First-principles data

| Crystal | Case | Method | Remark | Nuclear quadrupole coupling constant C_Q of ¹⁷O [MHz] |
|---|---|---|---|---|
| amorphous InGaZnO4 generated with a cooling rate of 3 K/ps | O atom (bonded to 2 In and 2 Ga at 1.86 to 2.16 Å), defect-free, quenched sample 5 | LAK on r²SCAN geometries | such values missed their lab check; a learned potential made the glass | -2.91 |